Computed values

* adsorbed SiH₂Cl on a CoSi(100) surface terminated by cobalt and silicon and already carrying 2.6 acetylacetonate ligands per square nanometer, 1.56 nm² cell, acac: acetylacetonate: RPBE//rev-vdW-DF2 (remark: the same calculation in rev-vdW-DF2 missed its lab check on clean surfaces; the clean surface's cell may differ in width) change in adsorption energy from the clean surface (positive if weaker) 0.59 eV
* N at the Σ7 (111) twist grain boundary in fcc Cu, one solute atom per 1.16 nm²: r2SCAN (remark: this method missed its lab check) segregation energy from an interstitial site in bulk Cu (negative if bound) (most stable site) -0.66 eV
* amorphous Ta2O5 with 4.7 OH per nm², C atom (in C6H19N3OTa; bonded to 3 H and N; one of 6 alike) of the adsorbed product of the step O-Ta(NMe2)4* + H2O → O-Ta(NMe2)3(OH)* + HNMe2 (earlier: Ta(NMe2)5 binds at O-H and loses NMe2 as HNMe2), coverage 0.79 per nm²: HSE06 ΔSCF on r²SCAN+rVV10 geometries (remark: its lab check passed, but had no case like this; one small patch, and a learned potential made the glass; the surface is metastable, as it has a lower form; the product may have lower forms) core-level C 1s binding energy (from the vacuum level of the adsorbate-free surface, calibrated to one measured line) 290.33 eV
* α-cristobalite SiO₂(101) with a single-silanol density of 4.9 nm⁻², band of the bend of OH bonded to Si (mixed with the Si-O stretch of OH bonded to Si; the 2nd highest in wavenumber of 3 such; one mode per cell) at the reacting site before the step Zr-O-H* + HfCl4 → Zr-O-HfCl3* + HCl (earlier: ZrCl4 binds at O-H and loses Cl as HCl, then H2O replaces the grafted group's Cl with OH, releasing HCl (three times)), 1.6 nm² cell: rev-vdW-DF2 (remark: such values missed their lab check in r2SCAN+rVV10) harmonic wavenumber 978 cm-1
* otherwise H-saturated Ge(001)(2×1), reaction SiH2CH3* + H* → SiH2* + CH4(g) (elimination from an adsorbed fragment; the group's CH3 leaves with the other site's H) at the two atoms of one dimer (Ge-SiH2CH3 and Ge-H), 2.56 nm² cell: transition-state theory on ωB97M-V//r²SCAN+rVV10 (remark: not checked against measurements) log10 of the rate constant of crossing the barrier in s⁻¹ (from the start of the path, 300 °C) -11.3, log10 of the rate constant of crossing the barrier in s⁻¹ (from the start of the path, 400 °C) -7.7, log10 of the rate constant of crossing the barrier in s⁻¹ (from the start of the path, 500 °C) -5.1
* bare GaN(10-10), C atom (bonded to 2 H, C and S) of intact adsorbed EtSH, coverage 1.01 per nm²: PBEsol ΔSCF on r²SCAN+rVV10 geometries (remark: not checked against measurements; at best metastable, as a reacted form is lower) core-level C 1s binding-energy shift (relative to C bonded to 2 H, C and S in gaseous EtSH) -0.54 eV
* reaction MoO2(acac)2* + O* → MoO2(CH3C(O)CHC(CH2)O)(acac)* + OH* on Mo(321), acac: acetylacetonate: harmonic transition-state theory on rev-vdW-DF2 (remark: this method missed its lab check on barriers; the barrier may be far too high, as the path may not begin at the reactant's lowest pose) log10 of the forward rate constant in s⁻¹ (200 °C, per site at unit coverages) -3.6, log10 of the forward rate constant in s⁻¹ (300 °C, per site at unit coverages) -1.0, log10 of the forward rate constant in s⁻¹ (400 °C, per site at unit coverages) 0.8, log10 of the backward rate constant in s⁻¹ (300 °C, per site at unit coverages) -5.9
* amorphous Al2O3 on amorphous In3GaZn2O8, Al atom (bonded to 3 O at 1.75 to 1.81 Å and 1 In at 2.89 Å; 1.6 Å from the defect's centre; 0.3 Å into the amorphous Al2O3 from the interface) at an O vacancy (charge 0; 0.6 Å into the amorphous In3GaZn2O8 from the interface) in a stack: HSE06 (remark: one small model of the interface) intrinsic-atomic-orbital (IAO) charge of Al (ground state) 1.00 e
* rhombohedral BaTiO3 [R3m], Au on Ti's site, with the pure elements as reservoirs: rev-vdW-DF2 with HSE06 band edges (remark: not checked against measurements) formation energy with Fermi level in mid gap 10.76 eV, most stable charge with Fermi level in mid gap -1 e
* 3C-SiC [F-43m], I on C's site, charge +1, no free-carrier scattering: r²SCAN + T-matrix and Boltzmann transport (remark: this method missed its lab check on dopants that give free carriers; the defect's scattering is probably a little low; may not be converged in the phonon mesh; rough, as it's largely extrapolated to long waves) lattice thermal conductivity at 300 K (1e21 defects/cm³) 53.7 W/(m K)
* reaction Ru(CH3C(O)CHC(CH2)O)(acac)2* → Ru(acac)2* + CH3C(O)CHC(CH2)O* on Al/Ru-terminated RuAl(110), acac: acetylacetonate: harmonic transition-state theory on rev-vdW-DF2 (remark: this method missed its lab check on barriers; a much lower path may exist; the saddle is mainly another motion than the bond's breaking) log10 of the forward rate constant in s⁻¹ (200 °C) 0.6, log10 of the forward rate constant in s⁻¹ (300 °C) 2.6, log10 of the forward rate constant in s⁻¹ (400 °C) 4.1, log10 of the backward rate constant in s⁻¹ (300 °C, per site at unit coverages) -2.8
* (1̄11) facet of monoclinic HfO₂, bare before replacement of O by 2 Br at 0.8 nm⁻², recoil ejection of HfBr from the surface, kick along the outward normal to the group HfBr as a whole with ligands that it shared with its neighbours, which has 6 Hf-O and 1 Br-Hf bonds to the surface and whose Hf lies 2.67 Å below the highest atom, 1.31 nm² cell at 0 K, one trajectory after a recoil of 20.61 eV, the departing fragment being the kicked atoms with any ligands that hung on them, less any that have broken away: r²SCAN molecular dynamics rise of the departing fragment (at 120.48 fs) 3.53 Å, rise of the departing fragment (at 143.96 fs) 4.02 Å, rise of the departing fragment (at 170.73 fs) 4.53 Å, rise of the departing fragment (at 199.67 fs) 5.03 Å, rise of the departing fragment (at 229.71 fs) 5.50 Å, rise of the departing fragment (at 262.84 fs) 6.02 Å
* the reaction SiH2Cl2* → SiH2Cl* + Cl* on Si-terminated tetragonal WSi2(112) precovered with 8.0 Cl per nm², 1.24 nm² cell: r²SCAN+rVV10//rev-vdW-DF2 (remark: the same calculation in rev-vdW-DF2 missed its lab check on clean surfaces' barriers; the surface itself rearranges; the layer rearranges into a lower form than its reference; the layer has a lower arrangement that the search missed; the barrier may be too high, as the path starts above the reactants' lowest state; counts from the reactant's rearranged layer; the top may be too high, as its layer is in a higher form than the reactant's; may include a further rebuilding of the surface) activation barrier from the adsorbed reactant 2.41 eV
* the aqueous cleavage of the Ge-O bond of Ge(SiH3)3-OH (a cluster model of SiGe) by H3PO4, 3 further explicit waters, etchant at 1 mol/L, direct path with no adduct: PBE0-D3(BJ)/SMD//B3LYP-D4 (remark: this method missed its lab check) Gibbs energy of the reactant complex relative to the separated reactants (25 °C) 7.6 kJ/mol, Gibbs energy of the transition state relative to the separated reactants (Ge-O forms, Ge-O breaks and 2 H transfers, 25 °C) 49.4 kJ/mol, Gibbs energy of the product complex relative to the separated reactants (25 °C) -6.2 kJ/mol
* amorphous Ga-Zn oxide (Ga:Zn = 5:1), O atom (bonded to 3 Ga at 1.85 to 2.05 Å), defect-free, quenched sample 5: r2SCAN (remark: such values missed their lab check; a learned potential made the glass) quadrupole coupling C_Q of ¹⁷O 5.79 MHz, field-gradient asymmetry η 0.36
* reaction Ni(Cp)* → Ni* + (Cp)* on Al-terminated Ni2Al3(10-11): r²SCAN+rVV10//rev-vdW-DF2 (remark: the same calculation in rev-vdW-DF2 missed its lab check; a much lower path may exist) activation barrier from the adsorbed reactant 1.73 eV
* Si2N2O [Cmc21], He migration by the interstitial mechanism, path: the lowest for long-range travel along one line, charge 0: HSE06 (remark: not checked against measurements) lowest principal value of the saddle's elastic dipole less the ground state's orientation average (positive if it expands the crystal) -0.6 eV, middle principal value of the saddle's elastic dipole less the ground state's orientation average (positive if it expands the crystal) 0.1 eV, highest principal value of the saddle's elastic dipole less the ground state's orientation average (positive if it expands the crystal) 3.0 eV
* dissociation of adsorbed CH₃CH₂I into adsorbed C₂H₅ and I on Ru(0001) at an EtCp precoverage of 1.9 nm⁻², 1.59 nm² cell: rev-vdW-DF2 (remark: this method missed its lab check on clean surfaces' barriers; further bonds break past the saddle) activation barrier from the adsorbed reactant 0.15 eV, reverse activation barrier from the separately adsorbed products 1.48 eV
* a-In-Ga-O (cation ratio In:Ga = 2:1), O atom (bonded to 1 In and 2 Ga at 1.84 to 2.20 Å), defect-free, quenched sample 6: r2SCAN (remark: such values missed their lab check; a learned potential made the glass) quadrupole coupling C_Q of ¹⁷O 5.54 MHz, field-gradient asymmetry η 0.12
* a-In-Zn-O (cation ratio In:Zn = 1:2), O atom (bonded to 1 In and 2 Zn; to 1 In and 3 Zn without the defect; 3.45 Å from the defect) at interstitial H (charge +1; as a hydroxyl; nearest metals Zn at 2.3 Å, In at 2.7 Å, Zn at 2.8 Å, In at 2.9 Å and Zn at 3.0 Å): LAK on r²SCAN geometries (remark: such values missed their lab check; a learned potential made the glass; includes a lasting rearrangement of the glass) quadrupole coupling C_Q of ¹⁷O 4.65 MHz
* extra H₂O molecule, whole or dissociated into two OH groups, in amorphous In-Zn oxide (In:Zn = 1:3), at a site beside a void where it rests at charge 0 as two hydroxyls, with O bonded to Zn at 2.00 Å, In at 2.14 Å, Zn at 2.15 Å, and O bonded to Zn at 1.94 Å, Zn at 2.02 Å, Zn at 2.10 Å: DD-PBE0 (remark: a learned potential made the glass; not checked against measurements, and a related check on crystals missed; one site in one model; includes a lasting rearrangement of the glass) energy as two hydroxyls less that as the whole molecule -0.46 eV
* a-InGaZnO (In:Ga:Zn = 1:1:4), O atom (bonded to 2 In and 2 Zn at 2.00 to 2.34 Å), defect-free, quenched sample 5: r2SCAN (remark: such values missed their lab check; a learned potential made the glass) quadrupole coupling C_Q of ¹⁷O -1.09 MHz, field-gradient asymmetry η 0.60
* anatase (TiO₂), Ni_Ti defect, charge +2, spin 1, about C2 symmetry, nucleus: Ti with 6 O at 1.87 to 2.37 Å, 2.37 Å from the atom with the most spin, mean of 2 alike: DD-PBE0 on HSE06 geometries (remark: hardly checked against measurements for such a metal; a lower, rearranged state exists) isotropic ⁴⁷Ti hyperfine coupling a 0.68 MHz, axial ⁴⁷Ti hyperfine coupling b (A∥ = a + 2b) -0.05 MHz
* a-HfO₂/a-SiO₂ stack, Hf atom (bonded to 5 O at 1.94 to 2.12 Å; 3.2 Å from the defect's centre; 1.4 Å into the amorphous HfO2 from the interface) at an O vacancy with added 2 H (charge +4; 0.3 Å into the amorphous HfO2 from the interface) in a stack: r²SCAN ΔSCF on HSE06 geometries (remark: atoms' shifts narrowly missed their lab check; one small model of the interface; includes a wider rearrangement of the stack; an unsure alignment; the passivant doesn't stay bonded at the defect; the frozen core made Hf's shifts 21% too large in test molecules) core-level Hf 4f binding-energy shift (relative to the same atom without the defect) 1.40 eV
* Si [Fd-3m], Ge on Si's site at the Frank partial of vacancy type, Burgers vector 1/3⟨111⟩, line along ⟨110⟩, fault plane (111), core structure: 5/7 ring, with every atom fourfold, one defect per 15.4 Å of line: r2SCAN (remark: this method missed its lab check) binding energy to the dislocation (positive if they attract, Fermi level 0.15 eV above the valence band) 0.13 eV, binding energy to the dislocation (positive if they attract, Fermi level 0.54 eV above the valence band) 0.13 eV
* a-Ga-Zn-O (cation ratio Ga:Zn = 2:1), Zn atom (bonded to 5 O at 1.95 to 2.36 Å), defect-free, quenched sample 3: HSE06 on r²SCAN geometries (remark: such values missed their lab check; a learned potential made the glass) quadrupole coupling C_Q of ⁶⁷Zn -15.7 MHz
* the reaction Ir(CH2CHCHCH2)(Cp)* + O* → Ir(CH2CHCCH2)(Cp)* + OH* on Ir(211): harmonic transition-state theory on rev-vdW-DF2 (remark: this method missed its lab check on barriers; the barrier may be far too high, as the path may not begin at the reactant's lowest pose) log10 of the forward rate constant in s⁻¹ (200 °C, per site at unit coverages) -4.0, log10 of the forward rate constant in s⁻¹ (300 °C, per site at unit coverages) -1.1, log10 of the forward rate constant in s⁻¹ (400 °C, per site at unit coverages) 1.0, log10 of the backward rate constant in s⁻¹ (300 °C, per site at unit coverages) -9.6
* gas-phase reaction Rh(acac)(cod) + SiH₂Cl₂ → Rh(SiH₂Cl)(acac)(cod)Cl, acac: acetylacetonate, cod: 1,5-cyclooctadiene: transition-state theory with Eckart tunneling on ωB97M-V//ωB97X-D3(BJ) (remark: this method missed its lab check on rates; a lower saddle may exist; may be far slower at low pressure) log10 of the rate constant in cm³ molecule⁻¹ s⁻¹ (100 °C, high-pressure limit) -24.8, log10 of the rate constant in cm³ molecule⁻¹ s⁻¹ (200 °C, high-pressure limit) -22.9, log10 of the rate constant in cm³ molecule⁻¹ s⁻¹ (300 °C, high-pressure limit) -21.6, log10 of the rate constant in cm³ molecule⁻¹ s⁻¹ (400 °C, high-pressure limit) -20.7
* a CuInP2S6-type monolayer of AgLaP2Se6, relaxed from a polar start, dipole pointing down: PBEsol (remark: the same calculation in r2SCAN+rVV10 missed its lab check) height of the mobile cation above the layer's middle 0.805 Å
* pristine α-Al₂O₃(11̄02), ordered monolayer of the alcohol C12H26O (R-OH → RO* + H*, R = dodecyl, H* on a surface anion), 2.74 molecules per nm², 2 per cell: optB88-vdW on rev-vdW-DF2 geometries (remark: not checked against measurements) reaction energy per molecule (from the uncoated surface and the gas, negative if favourable) -3.07 eV
* orthorhombic RhSi [#62], Znᵢ defect: optB86b-vdW on r²SCAN geometries (remark: not checked against measurements) solution energy (against bulk Zn) 2.48 eV
* the aqueous cleavage of the Si-N bond of Si(OH)3-NHSiH3 (a cluster model of silicon nitride) by OH⁻, 2 further explicit waters, etchant at 1 mol/L, an alternative to the lowest path found, associative path: DLPNO-CCSD(T)/CBS//B3LYP-D4 plus ωB97M-V/SMD solvation (remark: this method missed its lab check; ωB97M-V's Si-N barriers are far below those from measured etch rates) Gibbs energy barrier at 25 °C (largest rise from the reactants or any minimum reached first) 63.5 kJ/mol